Crystal, Symmetry, System, Method, Remark, Result
Co2Zr3Mg, P4/mmm, "(101) face, 8.8 Å thick film", r2SCAN, -, electronic DOS in a window of about ±0.2 eV centered on the Fermi energy 0.755 states/eV per atom; near-EF spin polarization 21.21 %; largest atomic spin magnetic moment 1.229 μB
Cu5Sn, Cmmm, "(100) surface, 5.7 Å film", r2SCAN, -, electronic DOS in a window of about ±0.2 eV centered on the Fermi energy 0.350 states/eV per atom
AlFe2W, P4/mmm, -, r2SCAN, -, electronic DOS in a window of about ±0.2 eV centered on the Fermi energy 0.829 states/eV per atom; average band velocity magnitude at EF 2.835 10⁵ m/s
Al5NiCo2Ru2, Amm2, "(010) face, 8.1 Å thick film", r²SCAN+rVV10, -, electronic DOS in a window of about ±0.2 eV centered on the Fermi energy 0.471 states/eV per atom; near-EF spin polarization 14.36 %; largest atomic spin magnetic moment 1.426 μB
Sr4Sb2N, I4/mmm, "(100) face, 5.0 Å thick film", r²SCAN+SOC, doubtful, electronic DOS in a window of about ±0.2 eV centered on the Fermi energy 0.983 states/eV per atom
Sn4SbAs2, I-42m, "(101) face, 5.2 Å thick film", LDA, -, electronic DOS in a window of about ±0.2 eV centered on the Fermi energy 0.590 states/eV per atom
NiZnYGe2, I-4m2, "(100) face, 8.0 Å thick film", r²SCAN+rVV10, -, electronic DOS in a window of about ±0.2 eV centered on the Fermi energy 0.498 states/eV per atom
Ga3Y, R-3m, "(10-11) face, 10.4 Å thick film", WC, -, electronic DOS in a window of about ±0.2 eV centered on the Fermi energy 0.412 states/eV per atom
dizirconium carbide (Zr2C), R-3m, "(11-20) face, 8.3 Å thick film", MS0, -, electronic DOS in a window of about ±0.2 eV centered on the Fermi energy 0.769 states/eV per atom
RuW4V5, P4/mmm, "(101) face, 8.9 Å thick film", BEEF-vdW, -, electronic DOS in a window of about ±0.2 eV centered on the Fermi energy 1.018 states/eV per atom
AgSr2, C2/m, "(001) face, 7.5 Å thick film", r2SCAN, -, electronic DOS in a window of about ±0.2 eV centered on the Fermi energy 0.909 states/eV per atom
BaMgZnGa2, I-4m2, "(100) surface, 6.8 Å film", PBEsol, -, electronic DOS in a window of about ±0.2 eV centered on the Fermi energy 0.525 states/eV per atom